We ran DFT (LDA) on Ni2TiHfSi2(11-20) (space group R3m) (d_slab = 7.9 Å) (remark: doubtful: it includes the strain energy of another functional's geometry) and found that its E_surf is 2.7 J m⁻².
When Ir4Ru(100) (space group I4/m) (d_slab = 15.1 Å) is calculated with DFT (LDA) (remark: doubtful: it includes the strain energy of another functional's geometry), the E_surf is 3.9 J m⁻².
When Ta2Zr(10-10) (space group P63/mmc) (d_slab = 4.8 Å) is calculated with DFT (r2SCAN), the E_surf is 2.1 J m⁻².
We ran DFT (r2SCAN) on CV2(001) (space group Pbcn) (d_slab = 7.5 Å) and found that its E_surf is 3.4 J m⁻².
We ran HISS on Ni2YLa2B2N3(100) (space group I4/mmm) (d_slab = 3.6 Å) (remark: doubtful: it includes the strain energy of another functional's geometry) and found that its E_surf is 1.4 J m⁻².
When Rb2AsOF5(100) (space group I4mm) (d_slab = 11.8 Å) is calculated with SevenNet-0 (machine-learned potential), the E_surf is 0.1 J m⁻².
When Cu13Au2(100) (space group P-1) (d_slab = 10.7 Å) is calculated with EAM (force field), the E_surf is 1.6 J m⁻².
We ran r2SCAN+rVV10 on CoTiAs(010) (space group Pnma) (d_slab = 3.7 Å) and found that its E_surf is 2.2 J m⁻².